DFT results

[PET-OMAD-S (machine-learned potential)] palladium copper arsenide (Pd7CuAs2) in I4/mmm, tetragonal, (100) surface, 5.9 Å film: surface energy σ = 1.3 J m-2
[MACE-MPA-0 (machine-learned potential)] Co-Pt compound CoPt3 in Pmmm, orthorhombic, (110) surface, 4.4 Å film: surface energy σ = 1.7 J m-2
[HSE06 hybrid DFT] BaPd2Ga in P63/mmc, (10-10) surface, 7.6 Å film (remark: doubtful: it includes the strain energy of another functional's geometry): surface energy σ = 1.0 J m-2
[HISS] Au-Cu-Zn compound Au4Cu2Zn3 in C2/m, monoclinic, (010) surface, 5.7 Å film (remark: doubtful: it includes the strain energy of another functional's geometry): surface energy σ = 1.2 J m-2